Computed values

formula & symmetry & functional & bulk modulus B [GPa] \\
\hline
RuPdAs & F-43m & DFT (r2SCAN) & 192 \\
aluminium tantalate & P2/c & DFT-PBEsol & 221 \\